DFT results

According to DFT (r2SCAN), the (001) CsBaSb surface (space group No. 62) has a surface energy of 0.34 J/m².
At the r2SCAN+U level, CaThV$_2$O$_8$ (space group No. 119) shows a volume of 14.2 Å³ per atom.